According to DFT (PBEsol), PtSnGe (space group F-43m, no. 216) has an atomic volume of 20.3 Å3/atom. At the DFT (PBEsol) level, a fluorine substitutional on oxygen (F_{O}) (3-fold site) in GaMn2InO6 (space group R3, no. 146) (sublattice concentration 1/24) shows a substitution energy of -0.11 eV. At the HSE06 hybrid DFT level, AuLiS2(100) (space group C2/m, no. 12) (thickness t = 6.7 Å) shows a calculated minimum vertical band gap of 2.208 eV. According to HSEsol, a nickel substitutional on gallium (Ni_{Ga}) in GaMnGe (space group P4/nmm, no. 129) (sublattice concentration 1/8) (remark: doubtful) has a net μ_spin per cell of 25.99 Bohr magnetons. At the r2SCAN meta-GGA level, a neutral vacancy on the indium sublattice (V_{In}) (site 2 of 2) in In3AuMg12 (space group P4/mmm, no. 123) (pure-element reservoirs, 32-atom supercell) (remark: doubtful) shows a formation enthalpy of 1.40 eV. According to GAM, a molybdenum substitutional on niobium (Mo_{Nb}) (site 1 of 2) in Ni5Nb3Sb5 (space group C2, no. 5) (sublattice concentration 1/6) has a substitution energy of 1.28 eV. At the BEEF-vdW level, AgNiZr4(101) (space group P4/mcc, no. 124) (thickness t = 8.2 Å) shows an electronic DOS in a window of about ±0.2 eV centered on the Fermi energy of 1.318 states/eV per atom. At the DFT (PBEsol) level, a (001)-cut slab of ZnPdYb (thickness ≈ 8 Å) shows a workfunction of 2.86 eV. According to optB88-vdW, RuWV(100) (space group P4/nmm, no. 129) (thickness t = 7.6 Å) has a workfunction of 3.68 eV. At the DFT (PBEsol) level, Ga4Fe4Y3 (space group I-43m, no. 217) shows a C44 of 40.82 GPa, a maximum spin magnetic moment on a single atom of 1.032 Bohr magnetons, a Poisson's ratio (Voigt–Reuss–Hill average) of 0.319, a polycrystalline longitudinal sound velocity of 4.788 km/s, a speed of sound (shear waves, polycrystal) of 2.470 km/s and a θD^el of 318.1 K. At the DFT-LDA level, CaLi2I4(110) (space group C2/m, no. 12) (thickness t = 8.6 Å) shows an EA of 2.94 eV. According to vdW-DF-cx, a neutral vacancy on the boron sublattice (V_{B}) (site 1 of 5) in Al3B5N5P3 (space group Cm, no. 8) (simulation box of 32 atoms) (remark: doubtful: the cell, or its vacuum, may be too small for this result) has a net μ_spin per cell of 0.499 Bohr magnetons and a maximum spin magnetic moment on a single atom of 0.120 Bohr magnetons. At the r2SCAN meta-GGA level, a neutral vacancy on the palladium sublattice (V_{Pd}) (next to 4 Fe and 8 Pd) in Pd6FeW (space group P4/mmm, no. 123) (simulation box of 32 atoms) shows an electronic DOS in a window of about ±0.4 eV centered on the Fermi energy of 0.665 states/eV per atom, a degree of spin polarisation around EF of -23.73 %, a net μ_spin per cell of 17.4 Bohr magnetons and a maximum spin magnetic moment on a single atom of 3.533 Bohr magnetons. At the DFT-LDA level, the (100) surface of SrCuNiP2 (space group I-4m2) (6.0 Å film) (remark: doubtful) shows an electronic DOS in a window of about ±0.2 eV centered on the Fermi energy of 0.502 states/eV per atom. According to HSE06 hybrid DFT, InPdBa(10-10) (space group P-62m, no. 189) (thickness t = 6.7 Å) has a calculated energy band gap of 0.00 eV. At the r2SCAN meta-GGA level, AgCoLa2(010) (space group P21/m, no. 11) (thickness t = 11.1 Å) shows an electronic DOS in a window of about ±0.2 eV centered on the Fermi energy of 0.874 states/eV per atom. According to vdW-DF-C09, a tin substitutional on hafnium (Sn_{Hf}) (next to 2 S and 4 Se) in a sheet of Zr3Hf2S7Se3 (sublattice concentration 1/4) has an EA of 5.69 eV. According to mBEEF, Ge substituting for P in Tl3PO4 (space group P63) (1 in 4) (remark: doubtful: it includes the strain energy of another functional's geometry) has a substitution energy of 4.95 eV. At the r2SCAN meta-GGA level, the (100) surface of Ni5Ga2Sb (space group I4/mmm) (7.5 Å film) shows an average nearest-neighbor distance of 2.425 Å, a height difference between the highest and lowest nuclei in the film of 6.080 Å and a shortest interatomic contact of 2.338 Å. According to HSE06 hybrid DFT, a neutral vacancy on the bismuth sublattice (V_{Bi}) in Bi2CuCs5 (space group R-3m, no. 166) (simulation box of 32 atoms) has a calculated largest eigenvalue gap in the neighborhood of the Fermi level of 0.529 eV, a calculated gap between the highest occupied and lowest unoccupied levels of 0.354 eV, a net μ_spin per cell of 1 Bohr magnetons and a maximum spin magnetic moment on a single atom of 0.055 Bohr magnetons. At the HSE06 hybrid DFT level, Ga2Ba6O (space group P21/c, no. 14) shows an electronic DOS in a window of about ±0.4 eV centered on the Fermi energy of 0.768 states/eV per atom. According to r2SCAN meta-GGA, In2Pd (space group Fddd, no. 70) has a lattice parameter a of 5.476 Å, a lattice parameter b of 9.943 Å, a c of 18.06 Å, a volumetric mass density of 9.082 g/cm^3, an average nearest-neighbor distance of 2.779 Å and a shortest interatomic contact of 2.741 Å. At the PET-MAD-S 1.6 (machine-learned potential) level, GaV5Ge2 (space group I4/mcm, no. 140) shows an atomic volume of 13.7 Å3/atom. At the optB88-vdW level, GaAgPdPt (space group P4mm, no. 99) shows an electronic DOS in a window of about ±0.4 eV centered on the Fermi energy of 0.264 states/eV per atom. At the r2SCAN+D3(BJ) level, Zn2Au2Sr (space group I4/mmm, no. 139) shows an atomic volume of 20.9 Å3/atom. According to HSE06+D3, Ca6SO2Cl6 (space group P-31m, no. 162) has a volumetric mass density of 2.477 g/cm^3, an average nearest-neighbor distance of 2.604 Å, a lattice parameter a of 6.634 Å, a c of 9.096 Å, a mean separation ⟨d⟩ between sulfur and its 6 closest neighbors of 2.758 Å and a mean separation ⟨d⟩ between oxygen and its 6 closest neighbors of 2.571 Å. According to HSE06 hybrid DFT, Ni4Co2AuIn3 (space group Pm) (remark: doubtful) has an atomic volume of 16.2 Å3/atom. According to r2SCAN+rVV10, Al2Ni2PtRu(110) (space group P4mm, no. 99) (thickness t = 3.9 Å) has a surface energy σ of 2.22 J m-2. At the PET-OMat-S (machine-learned potential) level, Ti substituting for In in CuAu-ordered CuInS2 (space group P-4m2) (1 in 8) shows a substitution energy of -1.17 eV. At the mBEEF level, the (100) surface of Pt2Ag (space group P21/m) (8.1 Å film) (remark: doubtful: it includes the strain energy of another functional's geometry) shows a surface energy σ of 1.19 J m-2. At the r2SCAN meta-GGA level, a neutral vacancy on the vanadium sublattice (v_{V}) (8-fold site) in NiV8 (space group I4/mmm, no. 139) (simulation box of 27 atoms) shows an electronic DOS in a window of about ±0.4 eV centered on the Fermi energy of 1.209 states/eV per atom. At the HISS level, ZrHfCS(11-20) (space group R3m, no. 160) (thickness t = 10.1 Å) (remark: doubtful: it includes the strain energy of another functional's geometry) shows a surface energy σ of 2.58 J m-2.